Calculated properties

We ran optB88-vdW//r2SCAN+rVV10 on the reaction NH2* + PhCOOH → C7H5O2* + NH3 (PhCOOH = benzoic acid) on a-Si$_{3}$N$_{4}$ with 4.3 NH$_{2}$/nm² and 4.3 NH/nm² (1.16 nm² cell) (remark: not checked against measurements; its edge-sharing tetrahedra may be unusually reactive; one patch of a glass that a learned potential made; the slab has a lower form) and found that its ΔE$_{rxn}$ (separated reactants → adsorbed products) is -1.09 eV, its reaction energy from the separated reactants to the separated products is -0.74 eV and its gaseous product desorption energy is 0.35 eV.